* CaMgTe2 [I-42d]: HSE06+D3 calculated band gap 2.43 eV
* trigonal LiNaSO4: DFT-r2SCAN density 2.55 g/cm³, energy above competing phases -3 meV/atom, cohesive energy 4.43 eV/atom; vs measured: density = 2.54 g/cm³ (hexagonal)
* monoclinic CrAl2Bi8Si9O36 [#6]: DFT-r2SCAN density 5.49 g/cm³, energy above competing phases 30 meV/atom, cohesive energy 5.45 eV/atom
* CaRuO4 [Pbcn]: r2SCAN+rVV10 density 4.40 g/cm³, energy above competing phases 12 meV/atom, cohesive energy 5.24 eV/atom
* hexagonal Hg9Rh12Ru3Pr4B8 [#183]: DFT-r2SCAN volume 16.7 Å³ per atom
* monoclinic Si2S3Cl2 [#12]: optB86b-vdW magnetic moment 0.00 μB per atom
* rhombohedral ordered In0.2Al0.8 [#166]: DFT-r2SCAN bulk modulus 70 GPa
* tetragonal Ti2BO [#141]: DFT-r2SCAN formation energy -1.83 eV per atom
* triclinic MoBaF6 [#2]: DFT-HSE06 calculated band gap 2.25 eV
* monoclinic Ga2Bi5O12 [#12]: DFT-r2SCAN (remark: the magnetic order is undecided) magnetic moment 0.05 μB per atom
* monoclinic La13K11N2S23 [#6]: DFT-r2SCAN density 3.64 g/cm³, energy above competing phases 37 meV/atom, cohesive energy 4.94 eV/atom
* hexagonal Zr3InN2 [#194], (10-10) face: DFT-r2SCAN surface energy 1.57 J/m²